compound	space group	system	method	remark	defect formation enthalpy ΔHf [eV]
W2Mo2Ge3Si5	Pm, no. 6	neutral Mo-site vacancy (next to 5 Ge and 5 Si), 24-atom cell, from the pure elements	PET-MAD-S 1.6 (machine-learned potential)	-	3.31
Zn2SSe	P-4m2, no. 115	neutral S-site vacancy, 32-atom cell, from the pure elements	DFT-PBE	-	3.51
TiMoTe4	P-6m2, no. 187	neutral F interstitial, under +1.5% of biaxial strain in the (0001) plane, 24-atom cell, from the pure elements	rev-vdW-DF2	-	-2.81
BaTiO3 (barium metatitanate)	Amm2, no. 38	neutral H interstitial, 30-atom cell, from the pure elements	DFT-r2SCAN	doubtful: it includes the strain energy of another functional's geometry	1.25